| compound | space group | theory | result |
|---|---|---|---|
| SbTe2 | P-3m1 | r2SCAN meta-GGA | spin polarisation of the current, negative for the minority spin 0.00 %; lowest plasma frequency of any direction 6.92 eV; highest plasma frequency of any direction 8.09 eV; resistivity times mean free path 10.2 10⁻¹⁶ Ω m²; resistivity times mean free path, along the best axis 8.7 10⁻¹⁶ Ω m²; resistivity times mean free path, along the worst axis 11.1 10⁻¹⁶ Ω m² |
| ZnGeS₃ | Cm | r2SCAN+D4 | bulk modulus 38 GPa |
| CsLiZrS₃ | Cmcm | HSEsol | computed least direct gap 2.38 eV; computed band gap with spin-orbit coupling 2.07 eV; density 3.83 g/cm³; energy above competing phases 4 meV/atom |
| Fe3Co2 | I4/mmm | a learned potential, in random cells that it relaxed and DFT didn't | ordering energy by a learned potential, in cells that it relaxed and DFT didn't 38 meV per atom |